a free-standing (010) film of 6 cation layers cut from monoclinic (P21/c) Hf0.5Zr0.5O2, Hf and Zr in alternate planes, with 2 H2O taken up on each face per 27 Å² cell by PBEsol on r2SCAN+rVV10 geometries (remark: the same calculation in r2SCAN+rVV10 missed its lab check) -> surface energy (mean of both faces, relative to the crystal and free H2O at 0 K) -0.23 J/m2, energy change from the bare film (per H2O taken up, negative if favorable) -1.349 eV
the reaction Ti(N(CH3)2)2(NH2)* → Ti(N(CH3)2)2(NH)* + H* on N/Ti-terminated TiN(100) by r2SCAN+rVV10//rev-vdW-DF2 (remark: the same calculation in rev-vdW-DF2 missed its lab check) -> activation barrier from the adsorbed reactant 0.95 eV
HfBr4 adsorbed on Ru(0001), with a quarter layer of O in hcp hollows (2×2), coverage 0.99 per nm², intact by rev-vdW-DF2 (remark: not checked against measurements; partly dissociated, with a bond stretched by over 18%; a bond of the surface opens) -> adsorption energy (negative if bound) -2.99 eV
Si-I, substitutional La dopant by HSE06 (remark: not checked against measurements) -> highest stable charge 1 e, lowest stable charge -1 e
reaction O2* → 2 O* on Ni/Si-terminated NiSi(010) (axes b < a < c) by harmonic transition-state theory on optB88-vdW//rev-vdW-DF2 (remark: the same calculation in rev-vdW-DF2 missed its lab check on barriers; it probably has a faster way to split; no saddle was found on the path) -> log10 of the forward rate constant in s⁻¹ (200 °C) 13.0, log10 of the forward rate constant in s⁻¹ (300 °C) 13.1, log10 of the forward rate constant in s⁻¹ (400 °C) 13.1, log10 of the backward rate constant in s⁻¹ (300 °C, per site at unit coverages) -22.5, log10 of the reaction probability per collision from the gas (300 °C) 0.0
amorphous HfO2 with 6.7 OH per nm², trimethoxy(phenyl)silane adsorbed, 1.19 nm² cell, gas at 10 Pa by transition-state theory on rev-vdW-DF2//r2SCAN+rVV10 (remark: not checked against measurements; includes a surface proton's move; one patch of a glass that a learned potential made) -> log10 of the equilibrium fractional coverage by the intact molecule, ignoring reactions (250 °C) -5.2
reaction Ir(MeCp)(chd)(g) + 3/16 chd(g) → Ir(s) + cyclo[C(CH2)CHCHCHCH](g) + C6H6(g) + 9/8 CH4(g), chd: 1,3-cyclohexadiene by optB88-vdW//rev-vdW-DF2 (remark: this method missed its lab check, putting depositions too far uphill) -> electronic reaction energy -0.76 eV, reaction free energy with each gas at 1 bar (200 °C) -2.35 eV, reaction free energy with each gas at 1 bar (300 °C) -2.65 eV, reaction free energy with each gas at 1 bar (400 °C) -2.95 eV
Zr–N bond-breaking step in wet etching of surface-oxidized zirconium nitride by aqueous HF with H<sub>3</sub>O⁺ (Zr(OH)<sub>3</sub>-NH<sub>2</sub> cluster), 3 further explicit waters, etchant at 1 mol/L, its parts already together, a path on which the metal first binds the new group by PBE0-D3(BJ)/SMD//B3LYP-D4 (remark: this method missed its lab check; the metal has fewer neighbors than in many solids, so may react far more easily than its film; the metal may hold too few waters; ωB97M-V's barriers on metals are below measured ones) -> Gibbs energy barrier at 25 °C (largest rise from the reactants or any minimum reached first) 48.3 kJ/mol, log10 of the Eyring rate per bond in s⁻¹ (25 °C, 1 mol/L of preassociated etchant) 4.3